## Y2ZrO3 (space group P-3m1)
RPA@r2SCAN results
formation energy per atom: -2.81 eV/atom

## WPd8 (space group I4/mmm)
DFT (PBEsol) results
N(E) within ~0.2 eV of EF: 0.769 states/eV per atom
isotropic shear modulus μ (Hill approximation): 82.06 GPa
Young's modulus E in the Hill approximation: 219.2 GPa
stiffness matrix element C11: 350.0 GPa
stiffness matrix element C12: 128.4 GPa
stiffness matrix element C13: 188.9 GPa

## Ti3VCrN5 (space group R3m), biaxially strained by -1% in the (0001) plane
r2SCAN meta-GGA results
remark: doubtful
volume per atom: 9.1 Å3/atom

## LaMnTiSn2 (space group I-4m2)
PBEsol+SOC results
remark: doubtful
net spin moment: 0.38 μB/atom